First-principles data

| Compound | Space group | System | Method | Result |
|---|---|---|---|---|
| LaAu3O6 | P21/m | N on O's site | the study of a defect (r²SCAN, against HSE06's band edges) | ΔH_f of the defect at E_F = E_VBM + E_g/2 in its most favorable growth limit 3.89 eV |
| SrTi3O7 | P21/m | interstitial H | the study of a defect (r²SCAN, against HSE06's band edges, with one trapped carrier's self-interaction removed) | ΔH_f of the defect at E_F = E_VBM + E_g/2 in its most favorable growth limit -0.20 eV |
| Al1 Cu1 Ge1 P4 Si1 | I-4 | interstitial H atom | the study of a defect (r²SCAN, against HSE06's band edges) | ΔH_f of the defect at E_F = E_VBM + E_g/2 in its most favorable growth limit 1.67 eV |
| Bi2BeTa2O9 | Cc | interstitial Cu | the study of a defect (r²SCAN, against HSE06's band edges) | ΔH_f of the defect at E_F = E_VBM + E_g/2 in its most favorable growth limit 1.48 eV; Cu_i formation energy (E_F at midgap, elemental Cu reference) 1.48 eV |
| Tl3Ga9O2S13 | P-6 | P on S's site | the study of a defect (r²SCAN, against HSE06's band edges) | ΔH_f of the defect at E_F = E_VBM + E_g/2 in its most favorable growth limit 1.35 eV |
| Ac2 Ge1 Mg1 O6 | R-3 | interstitial Ru atom | the study of a defect (r²SCAN, against HSE06's band edges) | ΔH_f of the defect at E_F = E_VBM + E_g/2 in its most favorable growth limit 7.11 eV; Ru_i formation energy (E_F at midgap, elemental Ru reference) 7.11 eV |
| AgHg2GaTe4 | I-42m | interstitial H | the study of a defect (r²SCAN, against HSE06's band edges) | ΔH_f of the defect at E_F = E_VBM + E_g/2 in its most favorable growth limit 1.28 eV |
| Mg2Cd2TeS3 | Pmn21 | Li on Mg's site | the study of a defect (r²SCAN+rVV10, against HSE06's band edges, with one trapped carrier's self-interaction removed) | ΔH_f of the defect at E_F = E_VBM + E_g/2 in its most favorable growth limit 0.31 eV |